Calculated properties

Task: estimate the r2SCAN result for a Mg substitutional (Mg_C) in diamond (carbon) (charge -2).
Answer: magnesium–carbon distance for the 4 closest carbon neighbors 1.83 Å and Mg–C stretching force constant for the 4 nearest C neighbors 24.8 eV/Å²

Task: estimate the HSE06 on r²SCAN geometries result for an O atom (bonded to 1 In, 1 Ga and 2 Zn at 1.85 to 2.18 Å) in amorphous form of InGaZnO4 (defect-free, quenched sample 6) (remark: such values missed their lab check; a learned potential made the glass).
Answer: nuclear quadrupole coupling constant C_Q of ¹⁷O -2.71 MHz

Task: estimate the r²SCAN+rVV10 result for a free-standing (110) film of 8 cation layers cut from monoclinic (P21/c) HfO2 (with 3 NH3 taken up on each face per 38 Å² cell) (remark: not checked against measurements).
Answer: surface stress σ_s parallel to the 5.25 Å side of the cell (+ tensile, − compressive) -0.56 N/m, transverse surface stress (90° to the 5.25 Å cell axis, tensile > 0) 0.54 N/m and magnitude of the surface shear stress along the 5.25 Å cell edge 0.22 N/m

Task: estimate the r²SCAN + SOC + Boltzmann transport with a constant mean free path result for Mg2Hg (Pnma, No. 62) (r2SCAN structure, axes b < a < c) (remark: not checked against measurements).
Answer: orbital MR (B ⊥ I, Bλ = 100 T nm, three-axis average) 4.7 %, orbital MR (B ⊥ I, Bλ = 1000 T nm, three-axis average) 96 %, longitudinal orbital MR ratio [ρ(B) − ρ(0)]/ρ(0) at Bℓ = 100 T nm, three-axis mean 2.0 % and longitudinal orbital MR ratio [ρ(B) − ρ(0)]/ρ(0) at Bℓ = 1000 T nm, three-axis mean 28 %

Task: estimate the PBEsol ΔSCF on r²SCAN+rVV10 geometries result for a C atom (in C6H15O3Si; bonded to 3 H and C; one of 3 alike) of reacted Si(OEt)4 (split into C6H15O3Si (on W) and C2H5O (on W)) on bare W(110) (coverage 0.88 per nm²) (remark: its lab check passed, but had no case like this; other products may be lower).
Answer: C 1s XPS peak position on a Fermi-referenced binding-energy scale calibrated with one measured line 284.87 eV

Q: What does RPBE//rev-vdW-DF2 give for the Ti(CH3)Cl* → Ti(CH3)* + Cl* step on the Al-terminated γ-TiAl(110) slab (remark: may include the slab's own magnetism)?
A: The E_TS − E_IS, with the adsorbed reactant as initial state is 0.93 eV.

Task: estimate the PBEsol ΔSCF on r²SCAN+rVV10 geometries result for a C atom (bonded to 3 H and N; one of 8 alike) of intact adsorbed Hf(NMe2)4 on bare (0001) face of beta-Si3N4 (coverage 0.67 per nm²) (remark: its lab check passed, but had no case like this; the surface is metastable, as it has a lower form; partly dissociated, with a bond stretched by over 18%).
Answer: E_B(C 1s) (adsorbate-free surface E_vac = 0, calibrated to one experimental line) 291.23 eV

Q: What does r²SCAN+rVV10 give for a surface Al atom (bonded to 5 O; 1.6 Å below the adsorbate-free surface's top heavy atom; one of 2 alike) beside intact adsorbed MoOCl4 on bare, unpassivated (0001) surface of the α polymorph of Al2O3 (coverage 0.73 per nm²) (remark: partly dissociated, with a bond stretched by over 18%; a bond of the surface opens)?
A: The shortest Al-O bond distance is 1.78 Å and the Al-O bond length (max) is 1.87 Å.

Q: What does HSE06 on r²SCAN+rVV10 geometries give for zinc blende AlN with Ca on 16.7% of the cation sites and Ti on 16.7% of the cation sites (stress-free, one quasi-random Al32Ca8Ti8N48 cell) (remark: not checked against measurements)?
A: The ΔE relative to wurtzite is 80.6 meV per formula unit.

Q: What does r²SCAN+rVV10 give for Ba/Ta co-substituted Hf0.5Zr0.5O2 (monoclinic, P21/c) with cation fractions of 6.25% and 12.5%, respectively (stress-free, one quasi-random Hf13Zr13Ta4Ba2O64 cell) (remark: the monoclinic phase is strongly distorted)?
A: The density is 7.995 g/cm3 and the effective IR-active phonon frequency is 316 1/cm.

Q: What does harmonic transition-state theory on r²SCAN+rVV10//rev-vdW-DF2 give for the reaction SiCl2N(CH3)2* → N(CH3)2* + SiCl2* on Si-terminated PtSi(011) (axes b < a < c) (remark: the same calculation in rev-vdW-DF2 missed its lab check on barriers)?
A: The log10(k_1/s⁻¹), forward step, T = 200 °C is 4.1, the log10(k_1/s⁻¹), forward step, T = 300 °C is 5.8, the log10(k_1/s⁻¹), forward step, T = 400 °C is 6.9 and the log10(k_rev/s⁻¹) at 300 °C, per site at unit coverages is 5.4.

Task: estimate the transition-state theory on optB88-vdW//r²SCAN+rVV10 result for tricarbonyl(1,3-cyclohexadiene)ruthenium adsorbed on a full inhibitor layer of aniline (bound by aniline → C6H6N* + ½ H2; 1.9 per nm²) on clean Ru(0001) (1.57 nm² cell) (remark: not checked against measurements; with estimated vibrations).
Answer: Arrhenius E_a for molecular desorption at 250 °C 0.85 eV, log10 of the molecular desorption rate constant in s⁻¹ at 150 °C 7.9, log10 of the molecular desorption rate constant in s⁻¹ at 250 °C 9.9 and log10 of the molecular desorption rate constant in s⁻¹ at 350 °C 11.2

Task: estimate the rev-vdW-DF2//r²SCAN+rVV10 result for the removal of one surface atom as AlCl(g) on initially clean Al(110) after adsorption of 2.2 Cl atoms per nm² (0.90 nm² cell) (remark: not checked against measurements; an upper bound).
Answer: energy required for removal at the least strongly held site found, any ligands being taken from the surface 2.04 eV

Task: estimate the RPBE//rev-vdW-DF2 result for the reaction SiH2I2* → SiHI2* + H* on Mo(111) (remark: not checked against measurements).
Answer: energy of reaction with all species adsorbed separately -2.24 eV

Task: estimate the r²SCAN+rVV10 result for Ag on Pd's site in free-standing monolayer PdSe2 (pentagonal) (remark: such values missed their lab check).
Answer: trap level E_t − E_v (1+/0) 0.16 eV, trap depth E_c − E_t (1+/0) 1.45 eV, absolute (+1/0) transition level (vacuum level = 0) -5.46 eV, trap level E_t − E_v (0/1−) 1.48 eV, trap depth E_c − E_t (0/1−) 0.13 eV and absolute (0/-1) transition level (vacuum level = 0) -4.14 eV

Task: estimate the r2SCAN result for a freestanding 1.17 nm (001) film of molybdenum disilicide (MoSi2) (I4/mmm, No. 139) (9 atomic layers, both faces Si-terminated and cut 1.29 Å above the next Mo layer, with 9.7 Cl atoms/nm² adsorbed in an ordered layer on the top face) (remark: this method missed its lab check on elements' work functions).
Answer: work function Φ averaged over both faces 4.96 eV